| Formula | Case | Functional | Remark | out-of-plane IR intensity per cell [km/mol] |
|---|---|---|---|---|
| hydroxylated α-cristobalite SiO₂(101) (single silanols, 4.9 OH/nm²) | band of the Si-O stretch of OH bonded to Si (mixed with the motion of the slab's own bonds; the lower in wavenumber of 2 such; one mode per cell) at the reacting site after the step O-H* + SiH3(NiPr2) → O-SiH3* + HNiPr2, A_cell = 1.6 nm² | r2SCAN+rVV10 | not checked against measurements; the product may have lower forms | 38 |